Simulation summary

At the B2GP-PLYP-D3(BJ)//ωB97X-D3(BJ) level, the gas-phase ion-pair formation e⁻ + Nb(tBu)Cl4 → NbCl4⁻ + tBu⁺ + e⁻ (remark: not checked against measurements) shows a minimum energy thermochemically required for the reaction at 0 K of 5.61 eV.
At the CCSD(T)//ωB97X-D3(BJ) level, the fragmentation of gaseous SiCl3(OAc) into SiCl3 and OAc⁻ upon electron capture (remark: not checked against measurements) shows a minimum energy thermochemically required for the reaction at 0 K of 1.85 eV.